Calculated properties

DFT-PBEsol predicts that sphalerite-type CdTe ([001] axis strained uniaxially by +1%) has a theoretical smallest direct gap of 0.624 eV. As measured, unstrained CdTe (F-43m) has a band gap of 1.47 eV (300 K). DFT (r2SCAN) predicts that MgTiIrIn [F-43m] has a theoretical smallest direct gap of 1.269 eV.